Calculated properties

formula	case	functional	remark	isotropic ⁶⁹Ga hyperfine coupling [MHz]	principal ⁶⁹Ga hyperfine value (smallest in size) [MHz]	principal ⁶⁹Ga hyperfine value (middle in size) [MHz]	principal ⁶⁹Ga hyperfine value (largest in size) [MHz]
am-InGaZnO4	Ga atom (neighbours O at 1.82, 1.86 and 1.90 Å; H at 1.60 Å; nearest metal In at 3.17 Å; 1.6 Å from the defect) at an O vacancy holding one H (charge 0; as H on metal; the missing O was bonded to 1 In, 1 Ga and 1 Zn; nearest metals Ga at 1.8 Å, In at 2.0 Å, Zn at 2.5 Å, Zn at 2.8 Å and Ga at 3.6 Å)	r²SCAN	not checked against measurements; a learned potential made the glass; it may ionize in a larger cell; this method's Ga and In couplings were 30 to 70% too small in two measured radicals; the isotropic part lacks core polarization; this form is never the stable one in HSE06	-81.0	-67.0	-85.0	-90.0